Simulation summary

With DFT (LDA), we obtain for SnGeO₄ in Cmmm (remark: without LO-TO splitting) a highest zone-center phonon frequency of 800 cm-1.